With GLLB-SC, we obtain for TlLi2BiCl6 (R-3, #148) an average electron effective mass of 0.97 m0.
Calculations on Li3SbSSe3 (R3m, #160) with PBEsol yield an average electron effective mass of 0.62 m0.
With r2SCAN, we obtain for beta-Y2NCl3 (C2/m, #12) (uniaxial strain ε = -1.2% along [010]) an average electron effective mass of 1.41 m0.
Calculations on C10H14O4Pt (P-1) (at 2 GPa) with optB88-vdW yield an average electron effective mass of 2.35 m0.
With r2SCAN, we obtain for HfTi3O8 (Immm) (+0.8% uniaxial strain along [100]) (remark: doubtful) an average electron effective mass of 1.10 m0.
With optB86b-vdW, we obtain for C2H8ClN5O (P-1, #2) (remark: doubtful) an average electron effective mass of 4.48 m0.
With MS0, we obtain for Mg6SnO8 (Fm-3m) (+0.75% biaxial strain in the (001) plane) an average electron effective mass of 0.35 m0.
Calculations on SnPbMg2Se2Te2 (P3m1, #156) (-3% biaxial strain parallel to (0001), zero out-of-plane strain) with PBEsol yield an average electron effective mass of 0.37 m0.
With r2SCAN+D3(BJ), we obtain for C6H4Br2O2Te (Pc, #7) (in the unit cell of C6H4Br2O2Se) an average electron effective mass of 1.73 m0.
Calculations on AuCl3 (P2_1/c, #14) (-0.5% equibiaxial strain in (001)) with LDA yield an average electron effective mass of 2.31 m0.
With WC, we obtain for Ca2MgO3 (P-3m1, #164) an average electron effective mass of 0.66 m0.
Experimentally, KTaO3 (Pm-3m) has an electron mass of 0.5 m_e (density-of-states, degenerate n-type, Schottky barrier tunnelling). With PBEsol, we obtain for defect pyrochlore KTaO3 an average electron effective mass of 0.65 m0.
Calculations on C4H10F4GeS2 (P21/c) with HISS yield an average electron effective mass of 2.98 m0.
Calculations on CsGeO6Cl (P312) (-1.6% uniaxial strain along [11-20]) with r2SCAN yield an average electron effective mass of 0.76 m0.
With PBEsol, we obtain for Cu2ZnSiS2Se2 (Fmm2, #42) an average electron effective mass of 0.14 m0.
Calculations on ThRhAs (F-43m, #216) with TASK (remark: doubtful) yield an average electron effective mass of 0.34 m0.